Computed values

| crystal | symmetry | system | method | remark | result |
|---|---|---|---|---|---|
| corundum (Al₂O₃) | - | As-on-O substitution, charge state -1 | r²SCAN | such values missed their lab check | initial-state O 1s binding-energy shift from the perfect crystal (mean over 2 atoms 2.8 Å from the defect's centre, the 3rd highest in value of 3 sorts there) -0.97 eV; initial-state O 1s binding-energy shift from the perfect crystal (mean over 2 atoms 2.8 Å from the defect's centre, the 2nd highest in value of 3 sorts there) -0.89 eV; initial-state O 1s binding-energy shift from the perfect crystal (mean over 2 atoms 2.8 Å from the defect's centre, the highest in value of 3 sorts there) -0.64 eV; initial-state O 1s binding-energy shift from the perfect crystal (mean over 2 atoms 2.9 Å from the defect's centre, the lower in value of 2 sorts there) -0.56 eV; initial-state O 1s binding-energy shift from the perfect crystal (mean over 2 atoms 2.9 Å from the defect's centre, the higher in value of 2 sorts there) -0.43 eV; initial-state O 1s binding-energy shift from the perfect crystal (one atom 3.0 Å from the defect's centre) -0.39 eV |
| rutile SnO₂ | - | defect pair of a Ta-on-Sn substitution and a N-on-O substitution, charge state 0 | r²SCAN | such values missed their lab check | initial-state O 1s binding-energy shift from the perfect crystal (mean over 2 atoms 3.9 Å from the defect's centre) -0.11 eV |
| quartz (SiO₂) | #154 | B interstitial defect, charge state -1 | r²SCAN | such values missed their lab check | initial-state O 1s binding-energy shift from the perfect crystal (one atom 0.7 Å from the defect's centre) -1.76 eV; initial-state O 1s binding-energy shift from the perfect crystal (one atom 2.8 Å from the defect's centre, the lower in value of 2 sorts there) -1.68 eV; initial-state O 1s binding-energy shift from the perfect crystal (one atom 2.8 Å from the defect's centre, the higher in value of 2 sorts there) -1.46 eV; initial-state O 1s binding-energy shift from the perfect crystal (one atom 3.0 Å from the defect's centre, the lower in value of 2 sorts there) -1.45 eV; initial-state O 1s binding-energy shift from the perfect crystal (one atom 3.0 Å from the defect's centre, the higher in value of 2 sorts there) -0.98 eV; initial-state O 1s binding-energy shift from the perfect crystal (mean over 2 atoms 3.1 Å from the defect's centre, the lower in value of 2 sorts there) -0.91 eV |
| InGaZnO₄ | #10 | defect pair of a F interstitial defect and a F interstitial defect, ordered Ga and Zn rows, Q = 0, site: O, coordination: 2 × Ga (d = 1.89–1.90 Å) + 2 × Zn (d = 1.99–2.34 Å) | r²SCAN | such values missed their lab check | initial-state O 1s binding-energy shift from the perfect crystal (one atom 3.2 Å from the defect's centre) -0.27 eV; initial-state O 1s binding-energy shift from the perfect crystal (one atom 3.5 Å from the defect's centre) -0.23 eV; initial-state O 1s binding-energy shift from the perfect crystal (one atom 3.9 Å from the defect's centre) -0.16 eV; initial-state O 1s binding-energy shift from the perfect crystal (one atom 5.2 Å from the defect's centre) -0.19 eV |
| monoclinic HfO2 | P21/c | S on O's site next to a vacancy of O, charge 0, on the O site with 3 Hf at 2.04 to 2.14 Å | r²SCAN | such values missed their lab check | initial-state O 1s binding-energy shift from the perfect crystal (one atom 3.5 Å from the defect's centre, the higher in value of 2 sorts there) 0.26 eV; initial-state O 1s binding-energy shift from the perfect crystal (one atom 3.8 Å from the defect's centre, the lower in value of 2 sorts there) -0.01 eV; initial-state O 1s binding-energy shift from the perfect crystal (one atom 3.8 Å from the defect's centre, the higher in value of 2 sorts there) 0.06 eV; initial-state O 1s binding-energy shift from the perfect crystal (mean over 2 atoms 4.0 Å from the defect's centre) 0.11 eV; initial-state O 1s binding-energy shift from the perfect crystal (one atom 4.1 Å from the defect's centre) 0.18 eV |
| sinoite (Si₂N₂O) | - | defect pair of a H interstitial defect and an Al-on-Si substitution, charge state 0 | r²SCAN | such values missed their lab check | initial-state O 1s binding-energy shift from the perfect crystal (one atom 3.5 Å from the defect's centre) 0.49 eV; initial-state N 1s binding-energy shift from the perfect crystal (one atom 3.6 Å from the defect's centre) 0.23 eV; initial-state Si 2p binding-energy shift from the perfect crystal (one atom 3.7 Å from the defect's centre) -0.36 eV; initial-state Si 2p binding-energy shift from the perfect crystal (one atom 4.1 Å from the defect's centre) -0.27 eV |
| HfZrO₄ | #7 | defect pair of a vacancy on the O sublattice and a Si-on-Hf substitution, +2 charge state, polar o-phase, Hf and Zr ordered on alternate (001) planes, O site with O–Hf = 2.04–2.14 Å (×2) and O–Zr = 2.17 Å (×1) | r²SCAN | such values missed their lab check | initial-state O 1s binding-energy shift from the perfect crystal (one atom 4.0 Å from the defect's centre, the lower in value of 2 sorts there) 0.32 eV; initial-state O 1s binding-energy shift from the perfect crystal (one atom 4.0 Å from the defect's centre, the higher in value of 2 sorts there) 0.49 eV; initial-state O 1s binding-energy shift from the perfect crystal (one atom 4.9 Å from the defect's centre) 0.60 eV |
| zircon-type HfSiO₄ | - | vacancy on the O sublattice, charge state +2 | r²SCAN | such values missed their lab check | initial-state O 1s binding-energy shift from the perfect crystal (mean over 2 atoms 3.4 Å from the defect's centre) 0.37 eV; initial-state O 1s binding-energy shift from the perfect crystal (one atom 4.2 Å from the defect's centre, the lower in value of 2 sorts there) 0.95 eV; initial-state O 1s binding-energy shift from the perfect crystal (one atom 4.2 Å from the defect's centre, the higher in value of 2 sorts there) 1.61 eV |
| bixbyite In2O3 | Ia-3 | Si on In's site next to interstitial H, charge +2, on the In site with 6 O at 2.13 to 2.23 Å | r²SCAN | such values missed their lab check | initial-state O 1s binding-energy shift from the perfect crystal (one atom 1.0 Å from the defect's centre) 1.71 eV; initial-state O 1s binding-energy shift from the perfect crystal (one atom 2.0 Å from the defect's centre) 0.90 eV; initial-state O 1s binding-energy shift from the perfect crystal (one atom 2.2 Å from the defect's centre, the lower in value of 2 sorts there) 0.91 eV; initial-state O 1s binding-energy shift from the perfect crystal (one atom 2.2 Å from the defect's centre, the higher in value of 2 sorts there) 1.10 eV; initial-state O 1s binding-energy shift from the perfect crystal (one atom 3.3 Å from the defect's centre) 0.59 eV; initial-state O 1s binding-energy shift from the perfect crystal (one atom 3.5 Å from the defect's centre) 0.92 eV |
| hexagonal La₂O₃ | - | Al-on-La substitution, charge state 0 | r²SCAN | such values missed their lab check | initial-state O 1s binding-energy shift from the perfect crystal (mean over 3 atoms 1.8 Å from the defect's centre, the lower in value of 2 sorts there) 0.08 eV; initial-state O 1s binding-energy shift from the perfect crystal (one atom 1.8 Å from the defect's centre, the higher in value of 2 sorts there) 0.19 eV; initial-state O 1s binding-energy shift from the perfect crystal (mean over 3 atoms 3.6 Å from the defect's centre) -0.34 eV |
| wurtzite BeO | #186 | vacancy on the O sublattice, charge state 0 | r²SCAN | such values missed their lab check | initial-state O 1s binding-energy shift from the perfect crystal (mean over 12 atoms 2.7 Å from the defect's centre) 0.03 eV |
| β-Ga₂O₃ | #12 | defect pair of a N-on-O substitution and a C-on-O substitution, +1 charge state, on the oxygen site with 3 gallium neighbors between 1.84 and 1.94 Å | r²SCAN | such values missed their lab check | initial-state O 1s binding-energy shift from the perfect crystal (one atom 2.8 Å from the defect's centre, the lower in value of 2 sorts there) 0.06 eV; initial-state O 1s binding-energy shift from the perfect crystal (mean over 3 atoms 2.8 Å from the defect's centre, the higher in value of 2 sorts there) 0.15 eV; initial-state O 1s binding-energy shift from the perfect crystal (one atom 3.2 Å from the defect's centre, the lower in value of 2 sorts there) 0.22 eV; initial-state O 1s binding-energy shift from the perfect crystal (one atom 3.2 Å from the defect's centre, the higher in value of 2 sorts there) 0.29 eV; initial-state O 1s binding-energy shift from the perfect crystal (one atom 3.6 Å from the defect's centre) 0.63 eV; initial-state O 1s binding-energy shift from the perfect crystal (one atom 3.7 Å from the defect's centre) 0.55 eV |
| rhombohedral LaAlO3 | R-3c | Si on Al's site, charge +1 | r²SCAN | such values missed their lab check | initial-state O 1s binding-energy shift from the perfect crystal (mean over 6 atoms 1.8 Å from the defect's centre) 0.48 eV |
| monoclinic ZrO2 | P21/c | Sb on Zr's site, charge -1 | r²SCAN | such values missed their lab check | initial-state O 1s binding-energy shift from the perfect crystal (one atom 2.0 Å from the defect's centre) 0.10 eV; initial-state O 1s binding-energy shift from the perfect crystal (one atom 2.1 Å from the defect's centre, the lower in value of 2 sorts there) -0.02 eV; initial-state O 1s binding-energy shift from the perfect crystal (one atom 2.1 Å from the defect's centre, the higher in value of 2 sorts there) 0.10 eV; initial-state O 1s binding-energy shift from the perfect crystal (one atom 2.5 Å from the defect's centre, the 3rd highest in value of 3 sorts there) -0.49 eV; initial-state O 1s binding-energy shift from the perfect crystal (one atom 2.5 Å from the defect's centre, the 2nd highest in value of 3 sorts there) -0.40 eV; initial-state O 1s binding-energy shift from the perfect crystal (one atom 2.5 Å from the defect's centre, the highest in value of 3 sorts there) -0.29 eV |
| rutile GeO₂ | - | defect pair of a N-on-O substitution and an As-on-Ge substitution, charge state 0 | r²SCAN | such values missed their lab check | initial-state O 1s binding-energy shift from the perfect crystal (mean over 2 atoms 2.9 Å from the defect's centre) -0.14 eV; initial-state O 1s binding-energy shift from the perfect crystal (mean over 2 atoms 3.0 Å from the defect's centre) -0.10 eV; initial-state O 1s binding-energy shift from the perfect crystal (mean over 2 atoms 3.5 Å from the defect's centre) -0.14 eV; initial-state O 1s binding-energy shift from the perfect crystal (one atom 3.6 Å from the defect's centre) -0.09 eV; initial-state Ge 2p binding-energy shift from the perfect crystal (one atom 3.6 Å from the defect's centre) 0.17 eV |
| ZrSiO₄ | #141 | H interstitial defect, charge state +1 | r²SCAN | such values missed their lab check | initial-state O 1s binding-energy shift from the perfect crystal (one atom 2.9 Å from the defect's centre, the higher in value of 2 sorts there) 0.53 eV; initial-state O 1s binding-energy shift from the perfect crystal (one atom 3.3 Å from the defect's centre) 0.27 eV; initial-state O 1s binding-energy shift from the perfect crystal (one atom 3.4 Å from the defect's centre) 0.45 eV; initial-state O 1s binding-energy shift from the perfect crystal (one atom 4.3 Å from the defect's centre) 0.51 eV |
| alpha-SnO | #129 | defect pair of a H interstitial defect and a vacancy on the Sn sublattice, charge state -1 | r²SCAN | such values missed their lab check | initial-state O 1s binding-energy shift from the perfect crystal (one atom 1.5 Å from the defect's centre) 0.47 eV; initial-state O 1s binding-energy shift from the perfect crystal (one atom 2.3 Å from the defect's centre) -0.69 eV; initial-state O 1s binding-energy shift from the perfect crystal (one atom 2.4 Å from the defect's centre) -0.65 eV; initial-state O 1s binding-energy shift from the perfect crystal (one atom 2.7 Å from the defect's centre) -0.75 eV; initial-state O 1s binding-energy shift from the perfect crystal (mean over 2 atoms 3.8 Å from the defect's centre) -0.20 eV; initial-state O 1s binding-energy shift from the perfect crystal (one atom 4.8 Å from the defect's centre) -0.35 eV |